At the PBE level, a (010) slab of orthorhombic WRhO2S2 (Cmmm, no. 65) (slab thickness = 16.0 Å) (remark: doubtful: it includes the strain energy of another functional's geometry) shows a γ_surf of 0.57 J m⁻².

At the r2SCAN level, a (010) slab of FeB-type TiSi (Pnma, no. 62) (slab thickness = 9.1 Å) (remark: doubtful: it includes the strain energy of another functional's geometry) shows a γ_surf of 2.00 J m⁻².

At the LDA level, a (100) slab of tetragonal TaAlO4 (I-4m2, no. 119) (slab thickness = 7.6 Å) shows a γ_surf of 1.17 J m⁻².

According to PBEsol, a (010) slab of orthorhombic Hf2CN (Pmmn, no. 59) (slab thickness = 9.2 Å) (remark: doubtful: it includes the strain energy of another functional's geometry) has a γ_surf of 1.83 J m⁻².

According to LDA (VWN), a (100) slab of orthorhombic AuCa3 (Pnma, no. 62) (slab thickness = 7.8 Å) (remark: doubtful: it includes the strain energy of another functional's geometry) has a γ_surf of 0.63 J m⁻².

According to r2SCAN, a (010) slab of monoclinic Ni3PdSi4 (P2_1/m, no. 11) (slab thickness = 3.4 Å) (remark: doubtful: it includes the strain energy of another functional's geometry) has a γ_surf of 1.68 J m⁻².

According to PBEsol, a (010) slab of monoclinic Bi3SbS2Te4 (Cm, no. 8) (slab thickness = 8.5 Å) (remark: doubtful: it includes the strain energy of another functional's geometry) has a γ_surf of 0.43 J m⁻².

At the MACE-MPA-0 (machine-learned potential) level, a (10-10) slab of wurtzite BeO (P6_3mc, no. 186) (slab thickness = 18.7 Å) shows a γ_surf of 1.42 J m⁻².

According to SevenNet-0+D3(BJ) (machine-learned potential), a (100) slab of monoclinic ordered Cs0.5Rb0.5GaS2 (C2, no. 5) (slab thickness = 14.1 Å) has a γ_surf of 0.28 J m⁻².

According to r2SCAN, a (001) slab of tetragonal PdSi (P4/nmm, no. 129) (slab thickness = 15.1 Å) (remark: doubtful: it includes the strain energy of another functional's geometry) has a γ_surf of 1.06 J m⁻².

According to LDA, a (11-20) slab of rhombohedral Sn2Mg2As3 (R3m, no. 160) (slab thickness = 8.1 Å) (remark: doubtful: it includes the strain energy of another functional's geometry) has a γ_surf of 0.64 J m⁻².

At the r²SCAN+rVV10 level, a (001) slab of monoclinic CuNi (C2/m, no. 12) (slab thickness = 16.8 Å) (remark: doubtful: it includes the strain energy of another functional's geometry) shows a γ_surf of 2.41 J m⁻².